Task: estimate the r2SCAN result for Ir3Al3Si [R-3m].
Answer: E_f -0.73 eV atom⁻¹

Q: What does vdW-DF-cx give for Ir7Sn [Fm-3m] (remark: doubtful: it includes the strain energy of another functional's geometry)?
A: The E_f is 0.02 eV atom⁻¹.

Task: estimate the MACE-MPA-0 (machine-learned potential) result for MgWCo4Ga2 [#123].
Answer: E_f -0.14 eV atom⁻¹

Task: estimate the WC result for CrFe3 [P-6m2].
Answer: E_f 0.06 eV atom⁻¹